rutile (TiO2), (001) surface plane, film 8.8 angstroms in thickness
functional: DFT-PBE
electron affinity: 3.83 eV
measured: TiO2 (rutile, P42/mnm): electron affinity 3.9 eV (approximate)

ZrPCl in No. 156, ultrathin sheet, 1-layer-thick film
functional: HSE06@PBE
remark: doubtful
electron affinity: 3.31 eV